AlMe2Cl adsorbed on the bare Cu(100) surface, coverage 0.99 per nm², intact | r²SCAN+rVV10 | shortest bond from adsorbate Al to surface Cu: 2.57 Å | shortest bond from adsorbate C to surface Cu: 2.37 Å | shortest bond from adsorbate Cl to surface Cu: 2.36 Å | largest change in Al-Cl bond length on adsorption: 0.175 Å | largest change in Al-C bond length on adsorption: 0.082 Å